[PBE0-D3(BJ)/SMD//B3LYP-D4 with no outer waters and a literature proton hydration energy] acid dissociation [Au(C5H7O2)(H2O)] ⇌ [Au(C5H7O2)(OH)]⁻ + H⁺ in water, ligand, in any protonation state: acetylacetonate (remark: the same calculation in ωB97M-V/SMD missed its lab check; the method's mean absolute error on like measurements is 4.1 log units): pKa value at 25 °C = 8.8